First-principles data

With r2SCAN, we obtain for Li2TeO4 (P4122) a density of 4.51 g/cm3, a decomposition energy (negative if stable) of -51 meV per atom and a cohesive energy E$_c$ of 4.08 eV atom⁻¹. Experiment gives Li2TeO4 (P4122) a density of 4.48 g/cm³ (tetragonal, distorted inverse spinel, measured density).

With r2SCAN, we obtain for calcite-type iron borate (R$\bar{3}$c) a density of 4.26 g/cm3, a decomposition energy (negative if stable) of 1 meV per atom and a cohesive energy E$_c$ of 5.99 eV atom⁻¹. When it is measured, the density is 4.28 g/cm³ (trigonal, 298 K, X-ray density).

With r2SCAN, we obtain for Ba$_2$TeO$_4$ (Fmm2) a density of 5.94 g/cm3, a decomposition energy (negative if stable) of 150 meV per atom and a cohesive energy E$_c$ of 4.76 eV atom⁻¹.

Calculations on Hg2AuTaF6 (P-31m) with r²SCAN+rVV10 yield a density of 9.66 g/cm3, a decomposition energy (negative if stable) of 41 meV per atom, a cohesive energy E$_c$ of 4.23 eV atom⁻¹ and an electronic DOS g(E$_F$) of 0.07 per eV per atom.

Calculations on rhenium(V) oxide (Re$_2$O$_5$) (Cmmm) with r2SCAN yield a density of 8.38 g/cm3, a decomposition energy (negative if stable) of 81 meV per atom and an electronic DOS g(E$_F$) of 0.22 per eV per atom. Measurements on Re2O5 (tetragonal) find a density of 7 g/cm³.

With PBE, we obtain for LiAgSn$_2$Te$_3$ (lithium silver tin telluride) (R3m) a density of 5.93 g/cm3, a decomposition energy (negative if stable) of 13 meV per atom and a cohesive energy E$_c$ of 2.92 eV atom⁻¹.

Calculations on Mo$_2$BH (Cmcm) with r2SCAN yield a density of 8.80 g/cm3, a cohesive energy E$_c$ of 5.15 eV atom⁻¹ and an electronic DOS g(E$_F$) of 0.425 per eV per atom.

With r2SCAN, we obtain for Ti2Ga3 (P4/m) a density of 6.54 g/cm3, a decomposition energy (negative if stable) of -6 meV per atom, a cohesive energy E$_c$ of 4.08 eV atom⁻¹ and an electronic DOS g(E$_F$) of 0.52 per eV per atom.

With PBEsol, we obtain for HZO (HfZrO$_4$) (I$\bar{4}$m2) a density of 6.57 g/cm3.

With r2SCAN, we obtain for LiBa$_2$Fe$_2$N$_3$ (lithium barium iron nitride) (C2/c) a density of 5.27 g/cm3, a decomposition energy (negative if stable) of -58 meV per atom and a cohesive energy E$_c$ of 4.32 eV atom⁻¹.

Calculations on BaAuH (P4/nmm) with r²SCAN+rVV10 yield a density of 7.87 g/cm3, a cohesive energy E$_c$ of 3.28 eV atom⁻¹ and an electronic DOS g(E$_F$) of 0.163 per eV per atom.

With r2SCAN, we obtain for SrAs2O6 (P-31m) a density of 4.93 g/cm3, a decomposition energy (negative if stable) of -93 meV per atom and a cohesive energy E$_c$ of 4.66 eV atom⁻¹.

With r2SCAN, we obtain for AgBe₂InTe₄ (I-4, no. 82) a density of 5.64 g/cm3, a decomposition energy (negative if stable) of 27 meV per atom and a cohesive energy E$_c$ of 3.14 eV atom⁻¹.

With r2SCAN, we obtain for KBa$_2$Ge$_2$Cl (Cmmm) a density of 3.96 g/cm3, a decomposition energy (negative if stable) of 43 meV per atom, a cohesive energy E$_c$ of 3.51 eV atom⁻¹ and an electronic DOS g(E$_F$) of 0.12 per eV per atom.

Calculations on KGeBrCl$_2$ (Pnma) with r²SCAN+rVV10 yield a density of 3.03 g/cm3, a decomposition energy (negative if stable) of -7 meV per atom and a cohesive energy E$_c$ of 3.24 eV atom⁻¹.

Calculations on rock-salt sodium fluoride with r2SCAN yield a density of 2.88 g/cm3, a decomposition energy (negative if stable) of -637 meV per atom and a cohesive energy E$_c$ of 3.93 eV atom⁻¹. Experimentally, it has a density of 2.79 g/cm³ (293 K) and a cohesive energy of 181.8 kcal/mol.

Calculations on TiO(SO4) (Cmc21) with r²SCAN+D4 yield a density of 2.83 g/cm3 and a decomposition energy (negative if stable) of -51 meV per atom. When TiO(SO4) (orthorhombic, Pmn21) is measured, the density is 2.96 g/cm³.

With r2SCAN, we obtain for MoSb2O6 (Fmm2) a density of 5.54 g/cm3, a decomposition energy (negative if stable) of 9 meV per atom and a cohesive energy E$_c$ of 4.80 eV atom⁻¹.

With r2SCAN, we obtain for Y$_2$Ti$_3$O$_9$ (yttrium titanium oxide) (P$\bar{3}$c1) a density of 4.69 g/cm3, a decomposition energy (negative if stable) of 78 meV per atom and a cohesive energy E$_c$ of 6.92 eV atom⁻¹.

With r²SCAN+rVV10, we obtain for antimony trichloride (SbCl$_3$) (P6$_3$/mmc) a density of 3.01 g/cm3, a decomposition energy (negative if stable) of 186 meV per atom and a cohesive energy E$_c$ of 2.60 eV atom⁻¹. Experiment gives SbCl3 (Pnma) a density of 3.14 g/cm³ (288 to 298 K) and a cohesive energy of 2.61 eV per atom (heats of formation).

With r2SCAN, we obtain for Hg2Ta2O7 (Imma) a density of 10.08 g/cm3, a decomposition energy (negative if stable) of 37 meV per atom and a cohesive energy E$_c$ of 5.45 eV atom⁻¹.

With r2SCAN, we obtain for PtO2 (Fd-3m) a density of 9.02 g/cm3, a decomposition energy (negative if stable) of 73 meV per atom and a cohesive energy E$_c$ of 4.34 eV atom⁻¹. Experiment gives PtO2 (phase not stated) a density of 10200 kg/m³ (298 K).

With r²SCAN+rVV10, we obtain for Cs$_3$Rb$_2$ThP$_3$ (cesium rubidium thorium phosphide) (C2/m) a density of 4.05 g/cm3, a decomposition energy (negative if stable) of 5 meV per atom and a cohesive energy E$_c$ of 3.00 eV atom⁻¹.

Calculations on bismuth ferrite (BiFeO$_3$) (Cc) with r2SCAN yield a density of 7.70 g/cm3, a decomposition energy (negative if stable) of 5 meV per atom and a cohesive energy E$_c$ of 4.58 eV atom⁻¹. In the lab, BiFeO3 (R3c) shows a density of 8.31 g/cm³ (polycrystal, pycnometer).

Calculations on Si$_2$P$_4$O$_3$F$_2$ (P2$_1$) with r²SCAN+rVV10 yield a density of 2.38 g/cm3, a decomposition energy (negative if stable) of 25 meV per atom and a cohesive energy E$_c$ of 5.10 eV atom⁻¹.

With rev-vdW-DF2, we obtain for BPSe$_4$ (I222) a density of 4.00 g/cm3 and a decomposition energy (negative if stable) of 134 meV per atom.

Calculations on ZrNiSiH (P$\bar{6}$m2) with PBEsol yield a density of 6.40 g/cm3 and an electronic DOS g(E$_F$) of 0.40 per eV per atom.

Calculations on Pb$_4$Er$_4$HgS$_{11}$ (lead erbium mercury sulfide) (C2/m) with PBEsol yield a density of 7.13 g/cm3.

Calculations on Tl3AsO4 (P63) with r²SCAN+rVV10 yield a density of 7.93 g/cm3, a decomposition energy (negative if stable) of -79 meV per atom and a cohesive energy E$_c$ of 3.89 eV atom⁻¹.

Calculations on gallium oxybromide (GaOBr) (Pmmn) with r2SCAN yield a density of 5.03 g/cm3, a decomposition energy (negative if stable) of 75 meV per atom and a cohesive energy E$_c$ of 3.85 eV atom⁻¹.

Calculations on the U-Ru-Ga compound URuGa$_2$ (Cmcm) with r2SCAN yield a density of 11.05 g/cm3, a decomposition energy (negative if stable) of -12 meV per atom, a cohesive energy E$_c$ of 4.83 eV atom⁻¹ and an electronic DOS g(E$_F$) of 0.45 per eV per atom.

Calculations on Li$_2$ZnMo$_2$N$_4$ (lithium zinc molybdenum nitride) (P$\bar{3}$m1) with r2SCAN yield a density of 6.52 g/cm3 and a cohesive energy E$_c$ of 4.51 eV atom⁻¹.